transition-state theory on optB88-vdW//r²SCAN+rVV10 run on bare Ru(10-10) slab, tetrakis(dimethylamido)hafnium adsorbed on a full inhibitor layer of aniline (bound by aniline → C6H6N* + ½ H2; 3.3 per nm²), supercell area of 0.92 nm² (remark: not checked against measurements; crowded by its periodic images; its electronic state is in doubt; r2SCAN+rVV10's magnetism here may be an artefact; with estimated vibrations) finished: Arrhenius desorption activation energy of the intact molecule at 250 °C = 1.12 eV, log10[k_des,mol (s⁻¹)] at 150 °C = 5.7, log10[k_des,mol (s⁻¹)] at 250 °C = 8.3, log10[k_des,mol (s⁻¹)] at 350 °C = 10.0